When the reaction CH3* + H* → CH4(g) (recombinative desorption) at two bonded surface atoms (Ga-CH3 and P-H) on otherwise clean GaAs(110) surface (1.35 nm² slab cell) is calculated with r²SCAN+rVV10, the d(C–H) at the TS (bond formed) is 1.57 angstrom, the R(Ga-C) in the transition-state geometry, bond broken is 2.13 angstrom, the R(P-H) in the transition-state geometry, bond broken is 1.72 angstrom and the lower-bound estimate of the transition structure's imaginary frequency is 1179 cm^-1.